Relaxed structures from a DFT study of the reaction Br* + H* → HBr(g) (recombinative desorption) at two top atoms that face each other across a trough (Si-Br and Ge-H) on otherwise H-covered Si(110)

They can include metastable forms, forms that only their symmetry keeps from distorting, and reference structures, such as a clean host or a free molecule. Many lattices were held, and may come from another functional. Learned potentials proposed many of the starting structures, and made any amorphous part.

A slab (1 Br, 1 Ge, 23 H and 59 Si atoms), relaxed in r2SCAN+rVV10 with the first 24 atoms held:
84
Lattice="11.5311 0 0 0 10.8716 0 0 0 22.5" pbc="T T F"
H 0 0.499 6
H 3.844 0.499 6
H 7.687 0.499 6
H 1.922 3.578 6
H 5.766 3.578 6
H 9.609 3.578 6
H 0 5.934 6
H 3.844 5.934 6
H 7.687 5.934 6
H 1.922 9.014 6
H 5.766 9.014 6
H 9.609 9.014 6
Si 0 1.359 7.217
Si 3.844 1.359 7.217
Si 7.687 1.359 7.217
Si 1.922 2.718 7.217
Si 5.766 2.718 7.217
Si 9.609 2.718 7.217
Si 0 6.795 7.217
Si 3.844 6.795 7.217
Si 7.687 6.795 7.217
Si 1.922 8.154 7.217
Si 5.766 8.154 7.217
Si 9.609 8.154 7.217
Si 1.924 4.078 9.126
Si 5.765 4.078 9.131
Si 9.607 4.08 9.125
Si 0 5.431 9.124
Si 3.843 5.436 9.13
Si 7.686 5.435 9.129
Si 1.922 9.512 9.128
Si 5.765 9.511 9.13
Si 9.609 9.512 9.127
Si -0.001 10.869 9.126
Si 3.845 10.87 9.127
Si 7.687 10.87 9.126
Si 3.843 1.361 11.041
Si 7.688 1.364 11.038
Si 11.528 1.371 11.033
Si 1.922 2.72 11.043
Si 9.606 2.725 11.043
Si 0 6.787 11.041
Si 1.919 8.145 11.04
Si 5.765 8.146 11.046
Si 9.611 8.145 11.038
Si 5.765 2.719 11.053
Si 3.844 6.788 11.053
Si 7.687 6.789 11.05
Si 11.528 0.016 12.945
Si 1.907 9.52 12.943
Si 9.619 9.517 12.941
Si 3.84 10.855 12.943
Si 7.692 10.859 12.938
Si 1.919 4.072 12.967
Si 5.767 4.084 12.98
Si 9.608 4.078 12.967
Si 0 5.437 12.966
Si 3.838 5.429 12.976
Si 7.691 5.443 12.982
Si 5.769 9.506 12.961
Si 5.766 2.64 14.839
Si 3.826 1.337 14.856
Si 7.705 1.337 14.854
Si 11.527 1.365 14.867
Si 1.921 2.703 14.874
Si 9.606 2.707 14.873
Ge 3.826 6.832 14.91
Si 7.708 6.828 14.882
Si 11.524 6.819 14.867
Si 1.883 8.191 14.866
Si 5.792 8.169 14.891
Si 9.617 8.173 14.856
H 3.85 0.474 16.075
H 7.684 0.472 16.072
H 11.525 0.483 16.073
H 1.932 3.569 16.091
H 9.594 3.571 16.091
H 7.759 5.981 16.106
H 11.525 5.957 16.087
H 1.864 9.075 16.071
H 5.802 9.06 16.09
H 9.626 9.052 16.065
H 3.774 5.956 16.167
Br 5.771 3.782 16.79
